r2SCAN meta-GGA run on Sr6YGaB6O18 (No. 148) finished: gap slope with pressure = 82.2 meV/GPa, theoretical gap slope with log volume = -7.35 eV, theoretical least direct gap slope with log volume = -7.63 eV, hydrostatic bulk modulus = 89.3 GPa
r²SCAN+rVV10 run on FeIn2TeSe3 (P1) finished: gap slope with pressure = -11.8 meV/GPa, theoretical gap slope with log volume = 0.39 eV, theoretical least direct gap slope with log volume = 0.04 eV, log moment slope with log volume = 0.10, hydrostatic bulk modulus = 32.9 GPa